Computed values

CoAg in R-3m, #166 by DFT-r2SCAN → density of states within about 0.2 eV of the Fermi level 0.530 states/eV per atom, mean Fermi velocity 5.419 10⁵ m/s, spin polarisation near the Fermi level -51.71 %, largest spin moment on one atom 2.010 μB